Calculated properties

Ca₂Ir₃O₈ (R-3m) was studied in r²SCAN, where its imaginary dielectric function ε2 (interband only) at 0.5 eV equals 27, its imaginary dielectric function ε2 (interband only) at 0.75 eV equals 16, its imaginary dielectric function ε2 (interband only) at 1 eV equals 7.5, its imaginary dielectric function ε2 (interband only) at 1.25 eV equals 3.3, its imaginary dielectric function ε2 (interband only) at 1.5 eV equals 0.76 and its imaginary dielectric function ε2 (interband only) at 2 eV equals 0.05.
AgIn₆La (Cmmm) was studied in r²SCAN, where its imaginary dielectric function ε2 (interband only) at 0.5 eV equals 129, its imaginary dielectric function ε2 (interband only) at 0.75 eV equals 101, its imaginary dielectric function ε2 (interband only) at 1 eV equals 66, its imaginary dielectric function ε2 (interband only) at 1.25 eV equals 46, its imaginary dielectric function ε2 (interband only) at 1.5 eV equals 44 and its imaginary dielectric function ε2 (interband only) at 2 eV equals 21.
MgScY₂ (Imm2) was studied in r²SCAN, where its imaginary dielectric function ε2 (interband only) at 0.5 eV equals 57, its imaginary dielectric function ε2 (interband only) at 0.75 eV equals 40, its imaginary dielectric function ε2 (interband only) at 1 eV equals 26, its imaginary dielectric function ε2 (interband only) at 1.25 eV equals 20, its imaginary dielectric function ε2 (interband only) at 1.5 eV equals 17 and its imaginary dielectric function ε2 (interband only) at 2 eV equals 19.
Within r²SCAN, D019 Fe₃Ga is found to have an imaginary dielectric function ε2 (interband only) at 0.5 eV of 54, an imaginary dielectric function ε2 (interband only) at 0.75 eV of 35, an imaginary dielectric function ε2 (interband only) at 1 eV of 32, an imaginary dielectric function ε2 (interband only) at 1.25 eV of 26, an imaginary dielectric function ε2 (interband only) at 1.5 eV of 31 and an imaginary dielectric function ε2 (interband only) at 2 eV of 23.
Zr2Ga3Al3 (Pmmm) was studied in r²SCAN, where its imaginary dielectric function ε2 (interband only) at 3 eV equals 21 and its imaginary dielectric function ε2 (interband only) at 5 eV equals 14.
Within r2SCAN+rVV10, LaPdSb2 (P4/nmm) is found to have an imaginary dielectric function ε2 (interband only) at 3 eV of 11 and an imaginary dielectric function ε2 (interband only) at 5 eV of 7.5.
Within r²SCAN, InNi₄Sn₆ (I-42m) is found to have an imaginary dielectric function ε2 (interband only) at 3 eV of 18 and an imaginary dielectric function ε2 (interband only) at 5 eV of 7.6.
Within r²SCAN, MgPd₆W (P4/mmm) is found to have an imaginary dielectric function ε2 (interband only) at 3 eV of 22 and an imaginary dielectric function ε2 (interband only) at 5 eV of 6.4.
Within r²SCAN, NbV2Co9 (P4/mmm) is found to have an imaginary dielectric function ε2 (interband only) at 0.5 eV of 43, an imaginary dielectric function ε2 (interband only) at 0.75 eV of 39, an imaginary dielectric function ε2 (interband only) at 1 eV of 39, an imaginary dielectric function ε2 (interband only) at 1.25 eV of 47, an imaginary dielectric function ε2 (interband only) at 1.5 eV of 55 and an imaginary dielectric function ε2 (interband only) at 2 eV of 49.
Within r²SCAN, Sc₂Zn₈Zr (Immm) is found to have an imaginary dielectric function ε2 (interband only) at 3 eV of 13 and an imaginary dielectric function ε2 (interband only) at 5 eV of 11.
C₂CaMn₂ (Fddd) was studied in r²SCAN, where its imaginary dielectric function ε2 (interband only) at 3 eV equals 11 and its imaginary dielectric function ε2 (interband only) at 5 eV equals 7.1.
Within r²SCAN, Au₂Pd₄Sr (I4/mmm) is found to have an imaginary dielectric function ε2 (interband only) at 0.5 eV of 42, an imaginary dielectric function ε2 (interband only) at 0.75 eV of 42, an imaginary dielectric function ε2 (interband only) at 1 eV of 33, an imaginary dielectric function ε2 (interband only) at 1.25 eV of 27, an imaginary dielectric function ε2 (interband only) at 1.5 eV of 20 and an imaginary dielectric function ε2 (interband only) at 2 eV of 16.
SiZnZr₂ (Amm2) was studied in r²SCAN, where its imaginary dielectric function ε2 (interband only) at 3 eV equals 12 and its imaginary dielectric function ε2 (interband only) at 5 eV equals 7.9.
Cu₂P₂Sc (P-3m1) was studied in r²SCAN, where its imaginary dielectric function ε2 (interband only) at 0.5 eV equals 14, its imaginary dielectric function ε2 (interband only) at 0.75 eV equals 8.9, its imaginary dielectric function ε2 (interband only) at 1 eV equals 6.2, its imaginary dielectric function ε2 (interband only) at 1.25 eV equals 6.4, its imaginary dielectric function ε2 (interband only) at 1.5 eV equals 7.4 and its imaginary dielectric function ε2 (interband only) at 2 eV equals 8.9.
Mn₂VZn (P4/mmm) was studied in r²SCAN, where its imaginary dielectric function ε2 (interband only) at 3 eV equals 18 and its imaginary dielectric function ε2 (interband only) at 5 eV equals 7.5.
BiGa₂Ge (I-42d) was studied in r2SCAN+rVV10, where its imaginary dielectric function ε2 (interband only) at 3 eV equals 8.9 and its imaginary dielectric function ε2 (interband only) at 5 eV equals 8.6.
Within r²SCAN, RuS₆Zr₃ (R-3) is found to have an imaginary dielectric function ε2 (interband only) at 3 eV of 7.6 and an imaginary dielectric function ε2 (interband only) at 5 eV of 9.2.
Within r²SCAN, GaGeMo (Fdd2) is found to have an imaginary dielectric function ε2 (interband only) at 3 eV of 14 and an imaginary dielectric function ε2 (interband only) at 5 eV of 21.
Within r²SCAN, MgVRhIr (P4mm) is found to have an imaginary dielectric function ε2 (interband only) at 3 eV of 21 and an imaginary dielectric function ε2 (interband only) at 5 eV of 9.4.
Within r²SCAN, Cu₄GaPd (P-3m1) is found to have an imaginary dielectric function ε2 (interband only) at 3 eV of 6.8 and an imaginary dielectric function ε2 (interband only) at 5 eV of 7.1.
Ba2Pd6AlB (R-3m) was studied in r²SCAN, where its imaginary dielectric function ε2 (interband only) at 3 eV equals 11 and its imaginary dielectric function ε2 (interband only) at 5 eV equals 5.6.
BaSrPt2Ga2 (P-3m1) was studied in r²SCAN, where its imaginary dielectric function ε2 (interband only) at 0.5 eV equals 72, its imaginary dielectric function ε2 (interband only) at 0.75 eV equals 38, its imaginary dielectric function ε2 (interband only) at 1 eV equals 15, its imaginary dielectric function ε2 (interband only) at 1.25 eV equals 9.2, its imaginary dielectric function ε2 (interband only) at 1.5 eV equals 13 and its imaginary dielectric function ε2 (interband only) at 2 eV equals 11.
Within r²SCAN, IrRu₂V (P1) is found to have an imaginary dielectric function ε2 (interband only) at 0.5 eV of 117, an imaginary dielectric function ε2 (interband only) at 0.75 eV of 92, an imaginary dielectric function ε2 (interband only) at 1 eV of 74, an imaginary dielectric function ε2 (interband only) at 1.25 eV of 59, an imaginary dielectric function ε2 (interband only) at 1.5 eV of 52 and an imaginary dielectric function ε2 (interband only) at 2 eV of 48.
MgZn₄ (Cmcm) was studied in r²SCAN, where its imaginary dielectric function ε2 (interband only) at 3 eV equals 8.6 and its imaginary dielectric function ε2 (interband only) at 5 eV equals 1.4.
Within r²SCAN, SnTeZr (P4/nmm) is found to have an imaginary dielectric function ε2 (interband only) at 3 eV of 19 and an imaginary dielectric function ε2 (interband only) at 5 eV of 13.
AuIn₅Sr (P4/mmm) was studied in r²SCAN, where its imaginary dielectric function ε2 (interband only) at 0.5 eV equals 95, its imaginary dielectric function ε2 (interband only) at 0.75 eV equals 58, its imaginary dielectric function ε2 (interband only) at 1 eV equals 40, its imaginary dielectric function ε2 (interband only) at 1.25 eV equals 40, its imaginary dielectric function ε2 (interband only) at 1.5 eV equals 35 and its imaginary dielectric function ε2 (interband only) at 2 eV equals 20.
Within r2SCAN+rVV10, STeY₂ (R3m) is found to have an imaginary dielectric function ε2 (interband only) at 3 eV of 4.8 and an imaginary dielectric function ε2 (interband only) at 5 eV of 6.8.
Ca₃Ni₄Si₂ (C2/m) was studied in r²SCAN, where its imaginary dielectric function ε2 (interband only) at 0.5 eV equals 22, its imaginary dielectric function ε2 (interband only) at 0.75 eV equals 40, its imaginary dielectric function ε2 (interband only) at 1 eV equals 26, its imaginary dielectric function ε2 (interband only) at 1.25 eV equals 19, its imaginary dielectric function ε2 (interband only) at 1.5 eV equals 14 and its imaginary dielectric function ε2 (interband only) at 2 eV equals 12.
CuNbPt₂ (P4/mmm) was studied in r²SCAN, where its imaginary dielectric function ε2 (interband only) at 3 eV equals 19 and its imaginary dielectric function ε2 (interband only) at 5 eV equals 7.7.
Ag₃MgSr₂Zn₄ (P-4m2) was studied in r²SCAN, where its imaginary dielectric function ε2 (interband only) at 0.5 eV equals 85, its imaginary dielectric function ε2 (interband only) at 0.75 eV equals 46, its imaginary dielectric function ε2 (interband only) at 1 eV equals 33, its imaginary dielectric function ε2 (interband only) at 1.25 eV equals 28, its imaginary dielectric function ε2 (interband only) at 1.5 eV equals 19 and its imaginary dielectric function ε2 (interband only) at 2 eV equals 8.3.
Within r²SCAN, C₂Ga₂MoTi₃ (P3m1) is found to have an imaginary dielectric function ε2 (interband only) at 0.5 eV of 58, an imaginary dielectric function ε2 (interband only) at 0.75 eV of 31, an imaginary dielectric function ε2 (interband only) at 1 eV of 32, an imaginary dielectric function ε2 (interband only) at 1.25 eV of 28, an imaginary dielectric function ε2 (interband only) at 1.5 eV of 25 and an imaginary dielectric function ε2 (interband only) at 2 eV of 19.
Within r²SCAN, IrCu2Zn (I-4m2) is found to have an imaginary dielectric function ε2 (interband only) at 3 eV of 13 and an imaginary dielectric function ε2 (interband only) at 5 eV of 5.5.